Computed values

With r²SCAN+rVV10//rev-vdW-DF2, we obtain for Al(N(CH3)2)2(acac) adsorbed on Al/Cu-terminated θ-CuAl2(101) (acac: acetylacetonate) (remark: the same calculation in rev-vdW-DF2 missed its lab check on binding energies) a free energy of adsorption with harmonic vibrational contributions at 200 °C and 10 Pa of -0.93 eV, a free energy of adsorption with harmonic vibrational contributions at 300 °C and 10 Pa of -0.60 eV and a free energy of adsorption with harmonic vibrational contributions at 400 °C and 10 Pa of -0.27 eV.
With rev-vdW-DF2, we obtain for CH3NCH2 adsorbed on Al/Ru-terminated RuAl(110) (remark: this method missed its lab check on binding energies) a free energy of adsorption with harmonic vibrational contributions at 200 °C and 10 Pa of -0.59 eV, a free energy of adsorption with harmonic vibrational contributions at 300 °C and 10 Pa of -0.31 eV and a free energy of adsorption with harmonic vibrational contributions at 400 °C and 10 Pa of -0.03 eV.
Calculations on Al(CH3CH(CH2)CH3)2(iPr-amd) adsorbed on Al-terminated Ni2Al3(10-11) (iPr-amd: N,N'-diisopropylacetamidinate) with rev-vdW-DF2 (remark: this method missed its lab check on binding energies; some starts fell apart, so it may be short-lived) yield a free energy of adsorption with harmonic vibrational contributions at 200 °C and 10 Pa of 0.11 eV, a free energy of adsorption with harmonic vibrational contributions at 300 °C and 10 Pa of 0.48 eV and a free energy of adsorption with harmonic vibrational contributions at 400 °C and 10 Pa of 0.84 eV.